CH₂OH on the Sc/Si-terminated ScSi(010) surface (c < a < b setting)
functional: rev-vdW-DF2
shortest interfacial C–Sc bond, adsorbate C to surface Sc: 2.35 Å
shortest interfacial O–Sc bond, adsorbate O to surface Sc: 2.16 Å
C–H bond distance in the adsorbate: 1.11 Å
C–O bond distance in the adsorbate: 1.50 Å
O–H bond distance in the adsorbate: 0.97 Å

Sc(MeCp)3 adsorbed on Al/Sc-terminated Al3Sc(111)
functional: rev-vdW-DF2
shortest interfacial C–Sc bond, adsorbate C to surface Sc: 2.52 Å
longest Sc-C bond length in the adsorbate: 2.56 Å
length of the longest C-C bond within the adsorbed species: 1.50 Å